DFT-HSE06 run on ramsdellite TiO2 in Pnma, antimony atom occupying a titanium lattice site, 12.5% Sb doping finished: calculated largest Eg near the Fermi energy = 3.404 eV, calculated gap between the highest occupied and lowest unoccupied levels = 0.000 eV [measured: undoped TiO2 (phase not stated): band gap = 3.0 eV (298 K)]
GW (G₀W₀@r2SCAN) run on Rb2Pt3S4 in Fmmm, neutral S interstitial, 36-atom cell finished: calculated largest Eg near the Fermi energy = 2.269 eV, calculated gap between the highest occupied and lowest unoccupied levels = 2.269 eV